Computed values

Q: What does optB88-vdW give for the rubidium potassium mercury telluride RbKHgTe in F-43m?
A: The electron effective mass is 0.34 m_0.

Task: estimate the GGA-PBEsol result for the lead cadmium selenide Pb<sub>3</sub>CdSe<sub>4</sub> in R-3m.
Answer: elastic constant C<sub>13</sub> 45.76 GPa, elastic constant C<sub>33</sub> 80.62 GPa, elastic constant C<sub>44</sub> 31.86 GPa, Poisson's ratio ν<sub>H</sub> in the Hill approximation 0.319, polycrystalline longitudinal sound velocity 3.318 km s⁻¹ and v<sub>t</sub> (polycrystal) 1.711 km s⁻¹